DFT results

Crystal  Symmetry  Theory  Result
GaTi2V2S8  Imm2, No. 44  DFT (r2SCAN)  stiffness coefficient c44 45.7 GPa; stiffness coefficient c55 45.4 GPa; stiffness coefficient c66 33.2 GPa
Rh5CuAl6  Immm  DFT (r2SCAN)  wavelength at the reflectance minimum 390 nm; reflectance R(λ_dip) 33 %
AuAsO4  Cc, No. 9  r2SCAN+rVV10  electron effective mass me* at 7° from a 0.73 m0; effective mass of electrons at an angle of 7° to the normal of the ab plane 9.8 m0; electron m* (∥ b) 31 m0
BaTiOF4  Pbcm, No. 57  DFT (r2SCAN)  B/G 2.14; P-wave velocity VP 4.58 km s⁻¹; vt 2.46 km s⁻¹; mean sound velocity vm 2.74 km s⁻¹; ΘD 339 K; minimal lattice thermal conductivity (k_min) 0.91 W/m-K
Zr2Al  Cmcm, No. 63  DFT (r2SCAN)  plasma frequency ωp 3.37 eV; r.m.s. Fermi speed 3.34 ×10⁵ m/s; ρ·λ 15.3 ×10⁻¹⁶ Ω m²; lowest free-carrier plasma energy 2.80 eV; largest principal plasma frequency 3.89 eV; ρ0λ along the best axis 12.2 ×10⁻¹⁶ Ω m²
SrPd3Sn2  P6/mmm, No. 191  DFT (r2SCAN)  PDOS(EF) of strontium 4d orbitals per eV per atom of Sr 0.58; PDOS(EF) of palladium 4d orbitals per eV per atom of Pd 0.21; PDOS(EF) of tin 5s orbitals per eV per atom of Sn 0.064; PDOS(EF) of tin 5p orbitals per eV per atom of Sn 0.41
TaNb5Mo6  Immm, No. 71  DFT (r2SCAN)  bulk modulus B 229 GPa
Li4GaRh3O8  R-3m, No. 166  DFT (r2SCAN)  EFG tensor eigenvalue Vzz for Ga 2.18 ×10²¹ V/m²; ηQ(Ga) 0.00; size of the Ga NMR quadrupolar coupling CQ 9.00 MHz; highest Ga NQR frequency 4.50 MHz; EFG tensor eigenvalue Vzz for Rh -1.69 ×10²¹ V/m²; ηQ(Rh) 0.19
PbGaTaO5  C2/c, No. 15  DFT (r2SCAN)  VB1–VB2 splitting 0.89 eV
FeGeOTe  P212121, No. 19  DFT (r2SCAN)  net magnetization 0.00 μ_B/atom
C10H18OS4  P21, No. 4  hybrid DFT (HSE06)  computed minimum direct band gap 4.44 eV; computed band gap including spin-orbit coupling 4.29 eV
Rh(Se2O5)(SeO4)  Cc  DFT (r2SCAN)  saturation magnetic polarisation Js 0.064 T
MgPdAgGe  F-43m  DFT (r2SCAN)  shortest Mg–Ag bond length 2.76 Å; shortest Mg–Pd bond length 2.76 Å; shortest Pd–Ge bond length 2.76 Å
Rb2LiUSe4  P2/m, No. 10  r2SCAN+rVV10 shifted to the HSE06 gap  long-wavelength index of refraction 2.36; high-frequency dielectric constant ε∞ 5.55; refractive index at a wavelength of 589 nm 2.64; double refraction at long wavelengths 0.308; birefringence Δn at 589 nm 0.453; energy at which direct absorption first reaches 1 per micrometre 1.82 eV
Sc2PtZn  P4/mmm, No. 123  DFT (r2SCAN)  computed band gap including spin-orbit coupling 0.00 eV
RbSb2Cl7  P-1, No. 2  r2SCAN+rVV10  hull distance 0.0 meV per atom; cohesive energy 2.93 eV/atom; theoretical density 3.24 g cm⁻³; formation energy with SOC -1.360 eV/atom
Cu3Mn4S8  Cm  DFT (r2SCAN)  V/N 17.7 Å^3/atom
Ba2Zn3F10  C2/m  DFT (r2SCAN)  ⟨q_Bader⟩(Ba) 1.75 e; ⟨q_Bader⟩(Zn) 1.51 e; ⟨q_Bader⟩(F) -0.80 e
CuZn(SeO3)2  P21/c, No. 14  r2SCAN+U  mean combined spin moment of each Cu atom and the polarization it induces 1 Bohr magnetons
CaMn2O(PO4)2  Pnma, No. 62  r2SCAN+U  NV (300 K) 3.9e+20 per cm³; spacing between the uppermost valence band and the next one of like spin 0.00 eV; splitting between the highest spin-up and highest spin-down valence states 1.29 eV
SrCa2PbS4  Imma  r2SCAN+rVV10 shifted to the HSE06 gap  energy at which direct absorption first reaches 1 per micrometre 3.41 eV; computed absorption edge offset above Eg 0.23 eV; energy at which direct absorption first reaches 10 per micrometre 4.02 eV; direct absorption coefficient at 589 nm 0.00 per μm; maximum theoretical PV efficiency for a 0.5-micrometer-thick absorber (direct absorption only) 1.7 %
Ca(OH)Cl·4H2O  P-1  r2SCAN+rVV10  enthalpy of formation -1.41 eV/atom
Rb2NaLiO2  Ibam  r2SCAN+rVV10 shifted to the HSE06 gap  energy at which direct absorption first reaches 1 per micrometre 4.12 eV; computed absorption edge offset above Eg 0.07 eV; energy at which direct absorption first reaches 10 per micrometre 4.86 eV; direct absorption coefficient at 589 nm 0.00 per μm; maximum theoretical PV efficiency for a 0.5-micrometer-thick absorber (direct absorption only) 0.0 %
Cu2Ga2Te3S  C2  r2SCAN + spin-orbit coupling  SO split-off energy 0.39 eV; spin-orbit-induced spin splitting in the valence band 11 meV; spin-splitting parameter α of the valence band 0.55 eV Å; conduction-band spin splitting 16 meV; spin-splitting strength α in the conduction band 0.82 eV Å